Formula; System; Theory; Remark; Adsorption energy before reaction (negative if bound) [eV]; Reaction energy (from the separated reactants to the product) [eV]
clean Si(001)-(2×1) under −3.0% biaxial strain; "reaction SiH2Cl2(g) → SiH2Cl* + Cl* (dissociative adsorption; the two halves go to the two atoms of one dimer) at whichever two nearby dimer atoms give the lowest path (bare Si and bare Si), surface cell area 2.22 nm²"; RPBE//r2SCAN+rVV10; not checked against measurements; 0.11; -1.43